Simulation summary

## indium gallium oxide (amorphous, 1 In per 5 Ga), Ga atom (neighbours O at 1.81, 1.84 and 1.87 Å; H at 1.57 Å; nearest metal Ga at 2.94 Å; 1.57 Å from the defect) at interstitial H (charge -1; as H on metal; nearest metals Ga at 1.6 Å, Ga at 2.3 Å, Ga at 2.4 Å, Ga at 2.9 Å and In at 3.2 Å)
LAK on r2SCAN geometries results
remark: such values missed their lab check; a learned potential made the glass; usually not the lowest form at this charge
⁷¹Ga quadrupole coupling C_Q (eQV_zz/h): -15.5 MHz
EFG asymmetry parameter η: 0.34

## H-terminated Ge(110), reaction GeCl4(g) + H* → GeCl3* + HCl(g) (exchange with a surface group; the two bonds swap partners) at a surface Ge atom, 1.36 nm² surface cell
transition-state theory on HSE06-D3(BJ)//r2SCAN+rVV10 with a ωB97M-V cluster correction results
remark: not checked against measurements
base-10 logarithm of the per-site rate (s⁻¹, per free site) of barrier crossing from the gas at 1 Torr and 300 °C: -16.9
base-10 logarithm of the per-site rate (s⁻¹, per free site) of barrier crossing from the gas at 1 Torr and 400 °C: -13.9
base-10 logarithm of the per-site rate (s⁻¹, per free site) of barrier crossing from the gas at 1 Torr and 500 °C: -11.7
log10 k (s⁻¹) for barrier crossing from the adsorbed state, 300 °C: -9.0
log10 k (s⁻¹) for barrier crossing from the adsorbed state, 400 °C: -5.6
log10 k (s⁻¹) for barrier crossing from the adsorbed state, 500 °C: -3.1